Crystal	Space group	Case	Method	Calculated Eg [eV]
BaMgO2 (barium magnesium oxide)	Pnma	(010) surface, 8.7-Å-thick slab	DFT-r2SCAN	2.6